We ran vdW-DF2 on PtNiO3 (R-3, #148) (remark: doubtful: it includes the strain energy of another functional's geometry) and found that its formation energy is -0.80 eV/atom.

When HfSiO4 (I41/amd) is calculated with LAK, the calculated band gap is 6.14 eV. Experimentally, HfSiO4 (amorphous) has a band gap of 6.0 eV.

We ran r²SCAN on SnAg5 (P-62m, #189) ((0001) plane strained biaxially by +1%) and found that its volume is 18.5 Å³/atom.

When AlGa3In2Sb6 (P3m1, #156) is calculated with PET-MAD-S 1.6 (machine-learned potential), the elastic constant C44 is 20.57 GPa, the Poisson's ratio (Hill average) is 0.267, the Vickers hardness (empirical estimate) is 3.858 GPa, the longitudinal speed of sound in a polycrystal is 3.880 km/s, the transverse speed of sound in a polycrystal is 2.187 km/s and the elastic Debye temperature is 230.6 K.